Simulation summary

ωB97M-V//ωB97X-D3(BJ) predicts that the gas-phase dissociation Zr(OMe)4(NHMe2)⁺ (in loosely held pieces) → Zr(OMe)3(NHMe2) + OCH3⁺ (rearranged) (remark: not checked against measurements; DFT may falsely share the charge between the ion's pieces) has an E_diss at 0 K of 4.23 eV. RPBE on r2SCAN geometries gives the recoil ejection of O from the surface of fluorinated bixbyite-phase Y2O3 (111) surface with 3.1 bridging F per nm² (O sitting 0.55 Å below the top atom, 3-fold coordinated to substrate Y, kicked straight out along the normal, lateral cell area 1.94 nm², 0 K) (remark: not checked against measurements) a single-point removal energy of neutral O with no geometry optimization of 9.11 eV. DD-PBE0 on HSE06 geometries gives a Sc(Ga)-Mn(Ga) pair in hexagonal gallium nitride (charge 0, spin 2, about Cs symmetry, nucleus: Ga with 4 N at 1.93 to 1.96 Å, 3.22 Å from the atom with the most spin, mean of 2 alike) a CQ(⁶⁹Ga) of -7.03 MHz and a net spin within the atom's Voronoi cell of 0.012 electrons. rev-vdW-DF2 predicts that an ordered monolayer of C6H6O (R-OH → RO* + H*, R = phenyl, H* on a surface anion) on clean rutile SnO2(110) slab (molecular coverage 4.66 nm⁻², 2 per periodic cell) (remark: sensitive to the slab's thickness) has a number of adsorbate–surface bonds averaged over the molecules of 1 per molecule and a mean d(O_mol–Sn_surf) of 2.13 Å.